Computed values

crystal & space group & functional & result \\
\hline
SrGaPO & P6$_3$mc, hexagonal & DFT (r2SCAN) & average Sr Bader charge 1.56 e; average Ga Bader charge 1.13 e; average P Bader charge -1.26 e; average O Bader charge -1.42 e \\
Ti$_4$InSn & C2/m, monoclinic & DFT (r2SCAN) & average Ti Bader charge 0.58 e; average In Bader charge -1.09 e; average Sn Bader charge -1.24 e \\
ZrBeGe & P6$_3$/mmc, hexagonal & DFT (r2SCAN) & average Zr Bader charge 1.47 e; average Be Bader charge 1.19 e; average Ge Bader charge -2.67 e \\
Sr$_8$RhAgAu$_2$ & P2/m, monoclinic & DFT (r2SCAN) & average Sr Bader charge 1.13 e; average Rh Bader charge -2.76 e; average Ag Bader charge -1.93 e; average Au Bader charge -2.18 e \\